DFT results

With HSE03, we obtain for the tetragonal Ag₄Sc (110) surface in I4/m, No. 87 (13.8 Å slab) (remark: doubtful: it includes the strain energy of another functional's geometry) a surface formation energy of 1.20 J/m². Calculations on the tetragonal MoO₆TiV (100) surface in P4₂nm, No. 102 (4.7 Å slab) with MACE-MPA-0 (machine-learned potential) yield a surface formation energy of 0.83 J/m². With HSE, we obtain for the monoclinic Ru₂Si (100) surface in C2/m, No. 12 (19.4 Å slab) (remark: doubtful: it includes the strain energy of another functional's geometry) a surface formation energy of 2.97 J/m². With GGA-PBEsol, we obtain for the tetragonal RuTa₄ (110) surface in I4/m, No. 87 (10.2 Å slab) a surface formation energy of 3.43 J/m². With HSE, we obtain for the (010) surface of Sr2HfTe4 in Pbam (19.7 Å film) a surface formation energy of 0.46 J/m². Calculations on the tetragonal Ta₅W₃ (110) surface in P4/mmm, No. 123 (4.6 Å slab) with r²SCAN+SOC yield a surface formation energy of 2.93 J/m². With r²SCAN, we obtain for the trigonal Co₃MoSi₅ (112̄0) surface in P3m1, No. 156 (5.7 Å slab) a surface formation energy of 2.18 J/m². Calculations on the monoclinic Ca₃Ga₄Mg₂ (010) surface in C2/m, No. 12 (9.0 Å slab) with MACE-MPA-0 (machine-learned potential) yield a surface formation energy of 0.75 J/m².